* Sc3Cu4Sn2 (P31m, no. 157), neutral Sn_Sc defect, 27-atom cell: DFT-r2SCAN displacement d_max of the most displaced host atom 0.137 Å
* GeSi5 (P2_1/m, no. 11): HSE03 calculated electronic band gap 0.96 eV